r2SCAN+D3(BJ)-ATM predicts that the francium lithium magnesium telluride FrLiMgTe2 (#119) has a volume of 34.1 Å³ per atom.

HSE06 predicts that S_Se (site 2 of 2) in ordered PbSe0.5Te0.5 (#10) (1 in 6) has a substitution energy of 0.18 eV.

HSE06 gives Hg2Cd2ZnSe2Te3 (#8) a mean distance from Cd to its 4 nearest neighbours of 2.800 Å and a mean distance from Zn to its 4 nearest neighbours of 2.591 Å.

LDA predicts that vanadium substituting for titanium (site 2 of 2) in CaTi3Bi4 intermetallic (#69) (1 in 12) has a density of states within about 0.4 eV of the Fermi level of 0.558 states/eV per atom.

r2SCAN predicts that a (010) slab of niobium vanadium molybdenum boride NbVMo2B4 (#38) (4.7 Å film) has a calculated band gap of 0.00 eV.

MACE-MPA-0 (machine-learned potential) predicts that Nb6WPd intermetallic (#139) has a bulk modulus of 210 GPa.

mBEEF predicts that Hf_Sc in strontium scandium antimonide SrScSb (#129) (1 in 8) (remark: doubtful: it includes the strain energy of another functional's geometry) has a substitution energy of 0.74 eV.

r2SCAN gives a (11-20) slab of CdBaOS (#186) (10.4 Å film) an ionization energy of 4.74 eV.

HSE06 gives MnNi2Al4 (R-3m) a density of states within about 0.4 eV of the Fermi level of 0.226 states/eV per atom, a spin polarisation near the Fermi level of 22.12 % and a largest spin moment on one atom of 3.697 μB.

r2SCAN predicts that the molybdenum silicide MoSi2 (#62) has a density of states within about 0.4 eV of the Fermi level of 0.098 states/eV per atom.

PBEsol predicts that GaTa4GeC2 (#187) (remark: without LO-TO splitting) has a highest zone-center phonon of 673 cm⁻¹.

HSE06 predicts that a (100) slab of TaPt4 intermetallic (#87) (12.5 Å film) has a calculated band gap of 0.00 eV.

r2SCAN gives C_i^{0} in La3N2S (#164) (24-atom cell) a largest shift of a host atom of 0.690 Å.

LDA gives the lead silicide PbSi4 (#44) (remark: doubtful: it includes the strain energy of another functional's geometry) a formation energy of 0.22 eV per atom.

r2SCAN predicts that a neutral O interstitial in CaMg4Rh (Pmma) (48-atom cell, from the pure elements) has a formation energy of -4.88 eV.

PBEsol gives the tantalum gallium nitride Ta4Ga2N (#55) a lowest optical phonon at the zone centre (negative if imaginary) of 62.10 cm⁻¹.